Q: What does r2SCAN + spin-orbit coupling give for CsNa2Tl3Cl6 (C2/m)?
A: The valence spin splitting is 0.00 meV, the valence spin splitting coefficient α is 0.00 eV Å, the conduction spin splitting is 0.00 meV and the conduction spin splitting coefficient α is 0.00 eV Å.